DFT results

cubic HgMg3S4 in P-43m, No. 215 was studied in r2SCAN-L, where its calculated band gap equals 2.19 eV.